First-principles data

calcite-type GaBO3 (space group R-3c), -1.5% biaxial strain in the (0001) plane / PBE / CBM effective mass 0.56 mₑ
hexagonal RbI (space group P6$_3$/mmc), pressure 1 GPa, wurtzite (B4) input structure / TPSS (remark: doubtful: it includes the strain energy of another functional's geometry) / H − H(P63/mmc) 79.17 meV per atom
orthorhombic Hf$_4$CN$_3$ (space group Cmmm), -1.5% axial strain in the [100] direction / PBEsol / average volume per atom 11.5 Å³/atom
hexagonal Rh$_6$B$_2$Sn$_5$ (space group P$\bar{6}$2m), -0.8% axial strain in the [11$\bar{2}$0] direction / PBEsol / D(E) averaged from about 0.4 eV below to about 0.4 eV above E$_F$ 0.308 states/eV per atom / strain energy per atom 0.673 meV per atom / uniaxial tensile stress (negative in compression) -1.620 GPa
Al4O3 (space group P21/m) / r2SCAN+rVV10 / D(E) averaged from about 0.4 eV below to about 0.4 eV above E$_F$ 0.102 states/eV per atom
tetragonal Ba$_2$ZrPbO$_6$ (space group I4/m), +1.6% isotropic strain within the (001) plane / PBEsol / unit-cell parameter a 6.038 Å / length of lattice vector c 8.410 Å / mass density 7.246 g cm⁻³ / mean distance to the closest neighbouring atom 2.236 Å / shortest O–X distance (X in the first shell) 2.064 Å / maximum first-shell O–neighbour separation r$_{max}$ 2.201 Å
chalcopyrite ZnSiAs$_2$ / PBEsol / calculated minimum direct energy gap 1.024 eV [expt.: smallest direct gap 2.13 eV (chalcopyrite, 298 K)]
Ni2CoPtAl4 (space group P4/mmm), on the lattice of Ru2CoPtAl4 / r2SCAN / mean distance to the closest neighbouring atom 2.545 Å / ⟨d⟩ from the Ni site to its 14 NNs 2.724 Å